First-principles data

When the reaction Zn* + 2 Cl* + 2 CH3CN(g) → Zn vacancy + ZnCl2(CH3CN)2(g) at a top Zn atom (originally bonded to 4 Cl) on δ-ZnCl2(100) (1.82 nm² cell) is calculated with HSE06-D3(BJ)//r²SCAN+rVV10 (remark: not checked against measurements), the overall reaction energy per removed atom is 1.49 eV.

We ran rev-vdW-DF2 on the dissociation of Al(CH3CH(CH2)CH3)2(acac)* into Al(CH3CH(CH2)CH3)(acac)* and CH3CH(CH2)CH3* on Al/Co-terminated CoAl(110) (acac: acetylacetonate) (remark: the program warned about an electronic state; an earlier saddle may be higher) and found that its length of the breaking Al-C bond in the transition state is 2.98 Å, its absolute value of the transition-state imaginary frequency, frozen slab is 53 cm-1, its net adsorbate charge at the transition state from Bader analysis is -1.39 e and its ZPVE correction to the forward barrier height is -0.04 eV.